{"formula": "Ir1 Pt1", "sg": "R-3m", "xc": "DFT-r2SCAN", "remark": "doubtful", "lattice constant c [Å]": 13.38}
{"formula": "Co5 Fe4 Ni1", "sg": "P4/mmm", "case": "+3% [100] uniaxial strain", "xc": "DFT-r2SCAN", "lattice constant c [Å]": 13.94, "density [g/cm³]": 8.438, "mean distance to the nearest neighbour [Å]": 2.440, "shortest distance from Co to its first shell of neighbours [Å]": 2.422, "longest distance from Co to its first shell of neighbours [Å]": 2.913, "mean transverse strain [%]": -1.019}
{"formula": "Cu1 Fe1", "sg": "P-6m2", "case": "(10-10) biaxial strain, ε = -1%", "xc": "DFT-PBEsol", "lattice constant c [Å]": 4.188, "density [g/cm³]": 8.911, "mean distance to the nearest neighbour [Å]": 2.448, "shortest distance from Cu to its first shell of neighbours [Å]": 2.448, "longest distance from Cu to its first shell of neighbours [Å]": 2.539, "strain normal to the (10-10) plane [%]": 1.310}
{"formula": "Ga1 O6 Sc3", "sg": "R3", "case": "+2.4% [1-100] uniaxial strain", "xc": "DFT (LDA)", "lattice constant c [Å]": 13.76, "density [g/cm³]": 4.588, "mean distance to the nearest neighbour [Å]": 1.994, "shortest distance from Sc to its first shell of neighbours [Å]": 2.016, "longest distance from Sc to its first shell of neighbours [Å]": 2.200, "mean transverse strain [%]": -0.829}